First-principles data

[r²SCAN] Nb2Ba4TeO12 [R3m]: vibrational free energy (50 K) = 58 meV/atom, vibrational free energy (100 K) = 56 meV/atom, vibrational free energy (200 K) = 44 meV/atom, vibrational free energy (298 K) = 24 meV/atom, vibrational free energy (600 K) = -76 meV/atom, vibrational free energy (1000 K) = -264 meV/atom
[r²SCAN] Rb2SnI6O18 [R-3]: vibrational free energy (50 K) = 60 meV/atom, vibrational free energy (100 K) = 57 meV/atom, vibrational free energy (200 K) = 43 meV/atom, vibrational free energy (298 K) = 21 meV/atom, vibrational free energy (600 K) = -85 meV/atom, vibrational free energy (1000 K) = -280 meV/atom
[r²SCAN] SmBS3 [Pna21]: vibrational free energy (50 K) = 55 meV/atom, vibrational free energy (100 K) = 52 meV/atom, vibrational free energy (200 K) = 37 meV/atom, vibrational free energy (298 K) = 14 meV/atom, vibrational free energy (600 K) = -95 meV/atom, vibrational free energy (1000 K) = -296 meV/atom
[r²SCAN] ScBeLa3S7 [P63]: vibrational free energy (50 K) = 39 meV/atom, vibrational free energy (100 K) = 36 meV/atom, vibrational free energy (200 K) = 20 meV/atom, vibrational free energy (298 K) = -6 meV/atom, vibrational free energy (600 K) = -127 meV/atom, vibrational free energy (1000 K) = -346 meV/atom
[r²SCAN] LiAlSi2O6 [C2/c]: vibrational free energy (50 K) = 95 meV/atom, vibrational free energy (100 K) = 95 meV/atom, vibrational free energy (200 K) = 90 meV/atom, vibrational free energy (298 K) = 79 meV/atom, vibrational free energy (600 K) = 16 meV/atom, vibrational free energy (1000 K) = -118 meV/atom
[r2SCAN+rVV10] Ba6TeSe5 [C2/m]: vibrational free energy (50 K) = 16 meV/atom, vibrational free energy (100 K) = 9 meV/atom, vibrational free energy (200 K) = -22 meV/atom, vibrational free energy (298 K) = -64 meV/atom, vibrational free energy (600 K) = -238 meV/atom, vibrational free energy (1000 K) = -530 meV/atom
[r²SCAN] ZnMg5O6 [C2/m]: vibrational free energy (50 K) = 70 meV/atom, vibrational free energy (100 K) = 70 meV/atom, vibrational free energy (200 K) = 65 meV/atom, vibrational free energy (298 K) = 53 meV/atom, vibrational free energy (600 K) = -19 meV/atom, vibrational free energy (1000 K) = -170 meV/atom
[r²SCAN] Li3AlH6 [R-3]: vibrational free energy (50 K) = 138 meV/atom, vibrational free energy (100 K) = 138 meV/atom, vibrational free energy (200 K) = 135 meV/atom, vibrational free energy (298 K) = 127 meV/atom, vibrational free energy (600 K) = 79 meV/atom, vibrational free energy (1000 K) = -27 meV/atom
[r²SCAN] PbBa2B6O12 [R-3c]: vibrational free energy (50 K) = 103 meV/atom, vibrational free energy (100 K) = 101 meV/atom, vibrational free energy (200 K) = 90 meV/atom, vibrational free energy (298 K) = 73 meV/atom, vibrational free energy (600 K) = -7 meV/atom, vibrational free energy (1000 K) = -164 meV/atom
[r²SCAN] Al5Co4Fe [P4/mmm]: vibrational free energy (50 K) = 52 meV/atom, vibrational free energy (100 K) = 51 meV/atom, vibrational free energy (200 K) = 42 meV/atom, vibrational free energy (298 K) = 25 meV/atom, vibrational free energy (600 K) = -68 meV/atom, vibrational free energy (1000 K) = -249 meV/atom
[r²SCAN] CuAg2F6 [P21/c]: vibrational free energy (50 K) = 42 meV/atom, vibrational free energy (100 K) = 39 meV/atom, vibrational free energy (200 K) = 23 meV/atom, vibrational free energy (298 K) = -2 meV/atom, vibrational free energy (600 K) = -120 meV/atom, vibrational free energy (1000 K) = -335 meV/atom
[r²SCAN] YMgScS4 [Imma]: vibrational free energy (50 K) = 40 meV/atom, vibrational free energy (100 K) = 38 meV/atom, vibrational free energy (200 K) = 24 meV/atom, vibrational free energy (298 K) = 1 meV/atom, vibrational free energy (600 K) = -113 meV/atom, vibrational free energy (1000 K) = -323 meV/atom
[r²SCAN] NiLaIO6 [P312]: vibrational free energy (50 K) = 67 meV/atom, vibrational free energy (100 K) = 66 meV/atom, vibrational free energy (200 K) = 56 meV/atom, vibrational free energy (298 K) = 39 meV/atom, vibrational free energy (600 K) = -47 meV/atom, vibrational free energy (1000 K) = -218 meV/atom
[r²SCAN] zinc orthostannate (Zn2SnO4) [Cmmm]: vibrational free energy (50 K) = 63 meV/atom, vibrational free energy (100 K) = 61 meV/atom, vibrational free energy (200 K) = 51 meV/atom, vibrational free energy (298 K) = 33 meV/atom, vibrational free energy (600 K) = -58 meV/atom, vibrational free energy (1000 K) = -234 meV/atom
[r2SCAN+rVV10] barium thioaluminate (BaAl2S4) [I422]: vibrational free energy (50 K) = 46 meV/atom, vibrational free energy (100 K) = 42 meV/atom, vibrational free energy (200 K) = 27 meV/atom, vibrational free energy (298 K) = 3 meV/atom, vibrational free energy (600 K) = -112 meV/atom, vibrational free energy (1000 K) = -322 meV/atom
[r2SCAN+U] 6H-perovskite Ir2FeBa3O9: vibrational free energy (50 K) = 53 meV/atom, vibrational free energy (100 K) = 51 meV/atom, vibrational free energy (200 K) = 38 meV/atom, vibrational free energy (298 K) = 17 meV/atom, vibrational free energy (600 K) = -86 meV/atom, vibrational free energy (1000 K) = -279 meV/atom
[r²SCAN] Cu2InBSe4 [I-4]: vibrational free energy (50 K) = 35 meV/atom, vibrational free energy (100 K) = 31 meV/atom, vibrational free energy (200 K) = 11 meV/atom, vibrational free energy (298 K) = -20 meV/atom, vibrational free energy (600 K) = -154 meV/atom, vibrational free energy (1000 K) = -391 meV/atom
[r2SCAN+U] MnV2TeO7 [P-1]: vibrational free energy (50 K) = 70 meV/atom, vibrational free energy (100 K) = 68 meV/atom, vibrational free energy (200 K) = 60 meV/atom, vibrational free energy (298 K) = 44 meV/atom, vibrational free energy (600 K) = -41 meV/atom, vibrational free energy (1000 K) = -207 meV/atom
[r²SCAN] Zn2CuBa2P3 [P63/mmc]: vibrational free energy (50 K) = 29 meV/atom, vibrational free energy (100 K) = 25 meV/atom, vibrational free energy (200 K) = 4 meV/atom, vibrational free energy (298 K) = -27 meV/atom, vibrational free energy (600 K) = -166 meV/atom, vibrational free energy (1000 K) = -410 meV/atom
[r2SCAN+U] Rb2CoF4 [I4/mmm]: vibrational free energy (50 K) = 36 meV/atom, vibrational free energy (100 K) = 32 meV/atom, vibrational free energy (200 K) = 14 meV/atom, vibrational free energy (298 K) = -14 meV/atom, vibrational free energy (600 K) = -141 meV/atom, vibrational free energy (1000 K) = -369 meV/atom
[r²SCAN] Hf3GeO8 [I-42m]: vibrational free energy (50 K) = 72 meV/atom, vibrational free energy (100 K) = 70 meV/atom, vibrational free energy (200 K) = 61 meV/atom, vibrational free energy (298 K) = 46 meV/atom, vibrational free energy (600 K) = -37 meV/atom, vibrational free energy (1000 K) = -202 meV/atom
[r2SCAN+U] W2CoLi2O8 [P-1]: vibrational free energy (50 K) = 73 meV/atom, vibrational free energy (100 K) = 72 meV/atom, vibrational free energy (200 K) = 64 meV/atom, vibrational free energy (298 K) = 49 meV/atom, vibrational free energy (600 K) = -31 meV/atom, vibrational free energy (1000 K) = -192 meV/atom
[r²SCAN] Cr23C6-type Co21Mo2B6: vibrational free energy (50 K) = 54 meV/atom, vibrational free energy (100 K) = 52 meV/atom, vibrational free energy (200 K) = 43 meV/atom, vibrational free energy (298 K) = 24 meV/atom, vibrational free energy (600 K) = -71 meV/atom, vibrational free energy (1000 K) = -254 meV/atom
[r²SCAN] Cu2LaSi2 [I4/mmm]: vibrational free energy (50 K) = 36 meV/atom, vibrational free energy (100 K) = 33 meV/atom, vibrational free energy (200 K) = 16 meV/atom, vibrational free energy (298 K) = -11 meV/atom, vibrational free energy (600 K) = -135 meV/atom, vibrational free energy (1000 K) = -359 meV/atom